compound, case, theory, remark, equilibrium charge state for any Fermi level position in the Si gap [e]
O vacancy with added S near the interface of HfO2/SiO2 on Si(001), d = 0.1 Å from interface 1 (upper Si(001)/a-SiO2 interface) into amorphous SiO2, TASK, one site in one model; shallow levels aren't counted; includes a wider rearrangement of the stack, 0.00